First-principles data

| Formula | Space group | Theory | Net magnetic moment [μB/atom] |
|---|---|---|---|
| β-cristobalite aluminium orthophosphate | - | DFT-PBE | 0.00 |
| LiTaN2 | I41/amd | DFT-r2SCAN | 0.00 |
| Os2Co2CaB4 | P-4 | DFT-PBE | 0.00 |
| palladium disulfide | P-3m1 | vdW-DF-cx | 0.00 |
| RuY | Pm-3m | DFT-r2SCAN | 0.00 |
| B20 rhodium monogermanide | P2_13 | DFT-r2SCAN | 0.00 |
| CsBaSb | Pnma | r2SCAN+rVV10 | 0.00 |
| Mo5Si2N8 | R3m | DFT-PBE | 0.00 |